DFT results

gaseous CHCl (name: chloromethylene) was studied in r2SCAN-D4//ωB97X-D3(BJ) (remark: this method's mean absolute error is over its lab check's limit; a ground state's spin is unsure), where its IE_v equals 9.68 eV and its adiabatic electron affinity (AEA) equals 1.29 eV.
gaseous RuO2H (name: hydridodioxoruthenium) was studied in ωB97X-D3(BJ), where its zero-point energy equals 0.344 eV.
The reaction Hf(NEtMe)4 → Hf(NEtMe)3* + NEtMe* (Hf(NEtMe)4 = tetrakis(ethylmethylamido)hafnium) at a full inhibitor layer of (dimethylamino)trimethylsilane (bound by SiMe3(NMe2) → SiC5H14N* + ½ H2; 1.9 per nm²) on bare Ru(0001) (1.57 nm² cell) was studied in r2SCAN+rVV10 (remark: not checked against measurements; from a constrained structure, not a true saddle; the inhibitors move aside, over an unknown barrier), where its saddle-point energy relative to the isolated reactants equals 1.74 eV, its activation barrier from the adsorbed state equals 2.45 eV and its ΔETS, inhibited minus uninhibited surface, each at its best site equals 4.83 eV.
A P substitutional on N adjacent to H in an interstitial position in GaN (charge +1, Cs symmetry, atom: the defect's H, with 1 N and 1 Ga as neighbours) was studied in r2SCAN (remark: the structure may be metastable in r2SCAN), where its ωE (stiffest axis, all other atoms clamped) equals 3199 cm^-1, its second-highest vibrational wavenumber from the single-atom partial Hessian (all other atoms frozen) equals 1072 cm^-1 and its single-atom vibrational frequency in the softest direction with all other atoms frozen equals 620 cm^-1.
the reaction CH2CHCHCH2* → CH2CHCCH2* + H* on Mo(110) was studied in optB88-vdW//rev-vdW-DF2 (remark: not checked against measurements), where its ΔE of reaction with adsorbates at infinite separation equals -0.55 eV.
Within r2SCAN, an In atom (neighbours O at 2.08, 2.09, 2.13, 2.33 and 2.49 Å; nearest metal In at 3.18 Å; 2.14 Å from the defect) with the most spin in its sphere at an O vacancy (charge +1; the missing O was bonded to 3 In; nearest metals In at 2.1 Å, In at 2.4 Å, In at 3.2 Å, In at 3.3 Å and Ga at 3.5 Å) in amorphous oxide with a metal composition of In:Ga:Zn = 3:2:1 (remark: not checked against measurements; a learned potential made the glass; it may ionize in a larger cell; this method's Ga and In couplings were 30 to 70% too small in two measured radicals; the isotropic part lacks core polarization; this form is never the stable one in HSE06) is found to have an isotropic part of the ¹¹⁵In hyperfine tensor of 2144 MHz, a ¹¹⁵In hyperfine coupling tensor principal component (smallest in magnitude) of 2103 MHz, a middle eigenvalue of the In-115 hyperfine matrix (ordered by magnitude) of 2105 MHz and a principal ¹¹⁵In hyperfine coupling constant of greatest magnitude of 2223 MHz.
A Ga atom (bonded to 4 O; 3.09 Å from the defect) at interstitial H (charge -1; as a hydroxyl; nearest metals Zn at 2.5 Å, In at 2.7 Å, Ga at 2.9 Å, In at 3.0 Å and In at 3.0 Å) in amorphous InGaZnO4 cooled from the melt at 270 K/ps was studied in r2SCAN (remark: not checked against measurements; a learned potential made the glass; it may ionize in a larger cell; metals trap two of the electrons, and in HSE06 such forms are almost never as stable as charge +1; without the cell's charged background, about 0.2 eV higher per unit of positive charge; with the core hole its sign may differ), where its initial-state ΔBE(Ga 1s) vs. the Ga mean in the defect-free film equals 0.28 eV and its initial-state contribution to the Ga 1s binding energy shift, referenced to the same atom with no defect present equals 0.08 eV.
Within r2SCAN+rVV10 on rev-vdW-DF2 geometries, an ordered monolayer of the thiol C10H5F17S (R-SH → RS* + H*, R = 1H,1H,2H,2H-perfluorodecyl, H* on a surface anion) on clean (101) facet of anatase-phase TiO2 (2.07 × 10¹⁴ molecules/cm², 2 per cell) (remark: this kind of calculation missed its lab check; such changes were mostly too negative; protons moved, so the layer isn't quite the equation's product) is found to have a WF shift vs. uncoated substrate (flat-band vacuum-level step) of -0.26 eV.
RhSi (Pnma) was studied in r2SCAN, where its bulk DOS at the Fermi level equals 0.266 states/(eV atom).
the reaction CH2CCHC* → CH2C* + CHC* on Si-terminated PtSi(011) (axes b < a < c) was studied in harmonic transition-state theory on rev-vdW-DF2 (remark: this method missed its lab check on barriers), where its log10 of the forward rate constant in s⁻¹ at 200 °C equals -3.8, its log10 of the forward rate constant in s⁻¹ at 300 °C equals -0.5 and its log10 of the forward rate constant in s⁻¹ at 400 °C equals 1.8.
Within ωB97M(2) with measured sublimation enthalpies, the reaction 1/2 [IrCl3]2(g) + 1/2 (CH3)2NNH2(g) → Ir(s) + HCN(g) + 3 HCl(g) (remark: the same calculation in ωB97M-V missed its lab check) is found to have an enthalpy of reaction at 298 K of -0.92 eV.
the reaction 3 Ir(acac)3(g) + 5/3 Si3H8(g) → Ir3Si5(s) + 9/2 CH3CHCH2(g) + 9 CH2CO(g) + 9/2 C2H4(g) + 9/2 CO2(g) + 20/3 H2(g) (acac: acetylacetonate) was studied in ωB97M-V with measured sublimation enthalpies and rev-vdW-DF2's formation energy of the solid (remark: this method missed its lab check), where its enthalpy of reaction at 298 K equals 7.46 eV.